DFT results

triclinic Al2MgCa4Si3O14 in P1, triclinic by HSE06 hybrid DFT -> calculated least direct gap 6.36 eV, calculated band gap with spin-orbit coupling 6.03 eV
rhombohedral Ba4N2HCl in R-3m, rhombohedral by HSE06 hybrid DFT -> calculated least direct gap 1.99 eV, calculated band gap with spin-orbit coupling 1.92 eV
CsTi2Cl7 in P21/m by r²SCAN+U+rVV10 -> calculated least direct gap 1.91 eV
monoclinic NdRbGeS4 in P2_1/m, monoclinic by HSE06 hybrid DFT (remark: 4f levels left out) -> calculated least direct gap 3.30 eV
orthorhombic MgTmTbS4 in Imma, orthorhombic by HSE06 hybrid DFT (remark: 4f levels left out) -> calculated least direct gap 2.75 eV
Na3Ca(CO3)(PO4) in P21/m by HSE06 hybrid DFT -> calculated least direct gap 6.22 eV, calculated band gap with spin-orbit coupling 6.20 eV
rhombohedral NpLaLi2O6 in R-3, rhombohedral by HSE06 hybrid DFT -> calculated least direct gap 3.20 eV, calculated band gap with spin-orbit coupling 2.80 eV, calculated least direct gap with spin-orbit coupling 2.85 eV
BaSbF7 in P21/c by HSE06 hybrid DFT -> calculated least direct gap 5.17 eV, calculated band gap with spin-orbit coupling 5.16 eV, calculated least direct gap with spin-orbit coupling 5.16 eV
monoclinic SmTlGeS4 in P2_1/m, monoclinic by HSE06 hybrid DFT (remark: 4f levels left out) -> calculated least direct gap 2.97 eV, calculated band gap with spin-orbit coupling 2.83 eV, calculated least direct gap with spin-orbit coupling 2.91 eV
monoclinic ZrF4 in P2_1/c, monoclinic by GW (G₀W₀@r²SCAN) -> calculated least direct gap 9.65 eV, quasiparticle weight at valence top 0.78, quasiparticle weight at conduction bottom 0.83, calculated band gap with spin-orbit coupling 9.61 eV, calculated least direct gap with spin-orbit coupling 9.65 eV
triclinic C32H28Br2CuN4 in P-1, triclinic by HSE06 hybrid DFT -> calculated least direct gap 2.82 eV
monoclinic ErIBr2 in C2/m, monoclinic by HSE06 hybrid DFT (remark: 4f levels left out) -> calculated least direct gap 4.50 eV, calculated band gap with spin-orbit coupling 3.99 eV, calculated least direct gap with spin-orbit coupling 4.37 eV